Computed values

Within PBEsol ΔSCF on r2SCAN+rVV10 geometries, a surface Hf atom (bonded to 5 O and Cl, and to F of the adsorbate; 2.8 Å below the adsorbate-free surface's top heavy atom) beside reacted HF (split into F (on Hf) and H (on Cl)) on chlorine-passivated monoclinic HfO2(-111), 2.3 terminal + 6.9 bridging Cl per nm² (0.76 nm⁻² coverage) (remark: its lab check passed, but had no case like this; its calibration, in a metal, may not carry over; other products may be lower; less sure for a transition metal in a compound) is found to have a Hf 4f7/2 binding energy (referenced to the vacuum level of the adsorbate-free surface, calibrated to one measured line) of 22.75 eV.